First-principles data

[DFT (r2SCAN)] Mn3Fe2RuNi3Ga3 [Imm2]: calculated density = 8.765 g/cm^3, average nearest-neighbor distance = 2.475 Å, unit-cell edge length a = 4.086 Å, unit-cell edge length b = 12.25 Å, c-axis length = 5.775 Å, mean Ru–neighbor distance (8 nearest neighbors) = 2.547 Å
[hybrid DFT (HSE06)] tetragonal As2Ga4PSb [I-4, No. 82], under uniaxial strain of -1% in the [110] direction (remark: without LO-TO splitting): maximum zone-center phonon frequency (no LO-TO splitting) = 345 cm-1
[PET-OMat-S (machine-learned potential)] orthorhombic CsLi2Sb [Pmmn, No. 59]: softest optical mode frequency at q = 0 (negative if unstable) = 27.50 cm-1
[mBEEF] hexagonal NSc2 [P6_3mc, No. 186]: volume per atom = 16 Å^3/atom